When SiMe3(N(CC(C)(F)F)C(C)C(F)(F)F), 300 °C is calculated with B3LYP-D3(BJ) saddle energies with OrbMol vibrations in transition-state theory and a hole-coating simulation, the log₁₀(exposure to coat the hole/(Pa·s)) is 9.86 and the decimal logarithm of the fractional coverage on the more slowly coated surface is -8.38.
When GeH2(OMe)2, 200 °C is calculated with B3LYP-D3(BJ) saddle energies with OrbMol vibrations in transition-state theory and a hole-coating simulation, the log₁₀(exposure to coat the hole/(Pa·s)) is 6.64.
We ran B3LYP-D3(BJ) saddle energies with OrbMol vibrations in transition-state theory and a hole-coating simulation on BDMAS (bis(dimethylamino)silane) at 200 °C and found that its log₁₀(exposure to coat the hole/(Pa·s)) is 4.87.
When SiH(NMe2)3, 180 °C is calculated with B3LYP-D3(BJ) saddle energies with OrbMol vibrations in transition-state theory and a hole-coating simulation, the log₁₀(exposure to coat the hole/(Pa·s)) is 5.86 and the decimal logarithm of the fractional coverage on the more slowly coated surface is -7.65.
We ran B3LYP-D3(BJ) saddle energies with OrbMol vibrations in transition-state theory and a hole-coating simulation on BMe(CF3)(SMe), 300 °C and found that its log₁₀(exposure to coat the hole/(Pa·s)) is 3.99 and its decimal logarithm of the fractional coverage on the more slowly coated surface is -0.04.
We ran B3LYP-D3(BJ) saddle energies with OrbMol vibrations in transition-state theory and a hole-coating simulation on SiH2Cl2 at T = 160 °C and found that its log₁₀(exposure to coat the hole/(Pa·s)) is 1.67.
We ran B3LYP-D3(BJ) saddle energies with OrbMol vibrations in transition-state theory and a hole-coating simulation on tris(dimethylamino)silane (TDMAS) at 140 °C and found that its log₁₀(exposure to coat the hole/(Pa·s)) is 6.13 and its decimal logarithm of the fractional coverage on the more slowly coated surface is -8.45.
When (diethylamino)(dimethylamino)dimethyltin at 200 °C is calculated with B3LYP-D3(BJ) saddle energies with OrbMol vibrations in transition-state theory and a hole-coating simulation, the log₁₀(exposure to coat the hole/(Pa·s)) is 1.52.
When the B(CH3)2Cl precursor at a process temperature of 100 °C is calculated with B3LYP-D3(BJ) saddle energies with OrbMol vibrations in transition-state theory and a hole-coating simulation, the log₁₀(exposure to coat the hole/(Pa·s)) is 1.41.
When H3GeNMe2 at 100 °C is calculated with B3LYP-D3(BJ) saddle energies with OrbMol vibrations in transition-state theory and a hole-coating simulation, the log₁₀(exposure to coat the hole/(Pa·s)) is 3.09 and the decimal logarithm of the fractional coverage on the more slowly coated surface is -9.18.
When the HSiF2(NMe2) precursor at a process temperature of 450 °C is calculated with B3LYP-D3(BJ) saddle energies with OrbMol vibrations in transition-state theory and a hole-coating simulation, the log₁₀(exposure to coat the hole/(Pa·s)) is 4.33 and the decimal logarithm of the fractional coverage on the more slowly coated surface is -2.91.
We ran B3LYP-D3(BJ) saddle energies with OrbMol vibrations in transition-state theory and a hole-coating simulation on GeCl3(NMe2), 400 °C and found that its log₁₀(exposure to coat the hole/(Pa·s)) is 4.16 and its decimal logarithm of the fractional coverage on the more slowly coated surface is -0.05.